compound  space group  system  functional  remark  result  measured
BaTl2  P63/mmc  (11-20) surface, 7.9 Å film  PBEsol  -  surface energy 0.62 J/m²  -
Cd2SiO4 (cadmium orthosilicate)  Pbam  -  PBE  -  formation energy -1.63 eV per atom  -
B6P5N  -  sheet  PBEsol  -  ionization potential 5.19 eV  -
Cd3MnTe4  Pmm2  I substituting for Te (next to 3 Cd and 1 Mn), 1 in 16  r2SCAN  doubtful  net spin moment of the cell 0.145 μB; largest spin moment on one atom 4.360 μB  -
Zr5CuPb3  P63/mcm  Au dopant on a Cu site, 1 in 4  PBEsol  -  density of states within about 0.4 eV of the Fermi level 0.789 states/eV per atom  -
WMo2S6  -  sheet  PBEsol  -  lattice constant a 5.444 Å; mean distance to the nearest neighbour 2.394 Å; height between the outermost atoms 3.124 Å; mean distance from Mo to its 6 nearest neighbours 2.394 Å  -
m-hafnium(IV) oxide  -  -  r2SCAN  -  shortest distance between two atoms 2.034 Å  -
Hg3Zn2SeTe4  Cm  neutral Zn vacancy defect (next to 3 Se and 1 Te), 30-atom cell, from the pure elements  PBEsol  -  formation energy 1.58 eV  -
Ti2NF2Br  Pmmm  -  SevenNet-l3i5 (machine-learned potential)  -  bulk modulus 98 GPa  -
RhPb2  I4/mcm  neutral Rh vacancy defect, 24-atom cell, Rh-rich  SevenNet-l3i5 (machine-learned potential)  -  formation energy 0.37 eV  -
B2 IrAl  Pm-3m  (110) surface, 8.5 Å film  r2SCAN  -  density of states within about 0.2 eV of the Fermi level 0.378 states/eV per atom  -
Al3NAs2  I-4m2  (100)-oriented surface, 9.4 Å film  HSE06@PBE  -  calculated band gap 1.18 eV  -
PtSeTe  P3m1  (11-20)-oriented surface, 3.9 Å film  PBE  -  mean distance to the nearest neighbour 2.522 Å; distance between the film's outermost nuclei 2.455 Å; shortest distance between two atoms 2.512 Å  -
rock salt zinc monoxide  -  (110)-oriented surface, 15.1 Å film  SCAN  -  calculated band gap 0.50 eV  bulk ZnO (hexagonal): band gap 3.3 eV (298 K, direct, approximate)
NbCo2  Fd-3m  Ta substituting for Nb, 1 in 8  PBEsol  -  substitution energy -0.17 eV  -
CuP2 (copper diphosphide)  P21/c  (110)-oriented surface, 7.1 Å film  r2SCAN  -  work function 4.68 eV  -
Pb2MoWO8  I-4  -  PET-OMat-S (machine-learned potential)  -  volume 15.6 Å³ per atom  -
orthorhombic perovskite lanthanum scandium oxide  -  (100)-oriented surface, 8.6 Å film  PBEsol  -  ionization potential 5.72 eV  -
TiGeO4  Cmmm  (010)-oriented surface, 12.9 Å film  PBE+U  -  calculated smallest direct gap 1.703 eV  -
WTaS3Se  Pm  -  LDA  -  calculated band gap 0.00 eV  -
GeSb2Te4  -  Ga substituting for Ge in a sheet, 1 in 4  PBEsol  -  work function 4.71 eV  -
HfC (hafnium(IV) carbide)  -  (110) film, about 14 Å thick, with Zr for the outermost Hf  PBEsol  doubtful  density of states within about 0.2 eV of the Fermi level 0.309 states/eV per atom  -
TiNiGe2  Pmn21  (100)-oriented surface, 5.8 Å film  PBE  -  density of states within about 0.2 eV of the Fermi level 0.781 states/eV per atom  -
ordered Sn0.5Si0.5O2  P321  -  PBEsol  -  calculated band gap 2.23 eV  -